Calculations on a-Ni<sub>57</sub>Zr<sub>35</sub>Si<sub>8</sub> with r2SCAN meta-GGA (remark: a learned potential made the glass; this method failed its lab check) yield a total thermal conductivity (300 K) of 4.63 W/(m K), an electronic thermal conductivity at 300 K of 3.97 W/(m K) and a lattice thermal conductivity at 300 K of 0.66 W/(m K).
Calculations on a-Al<sub>75</sub>Y<sub>13.3</sub>Ni<sub>11.7</sub> with r2SCAN meta-GGA (remark: a learned potential made the glass; this method failed its lab check) yield a total thermal conductivity (300 K) of 6.86 W/(m K), an electronic thermal conductivity at 300 K of 6.23 W/(m K) and a lattice thermal conductivity at 300 K of 0.63 W/(m K).